Calculations on the Ga_Ge defect (site 2 of 2) in GeSi₇ (Pm) (site fraction 1/4) with AM05 yield a computed widest gap near the Fermi level of 0.223 eV and a computed gap between filled and empty levels of 0.000 eV.
With HSE06, we obtain for CsSi (I4₁/acd) a computed widest gap near the Fermi level of 1.645 eV and a computed gap between filled and empty levels of 1.645 eV.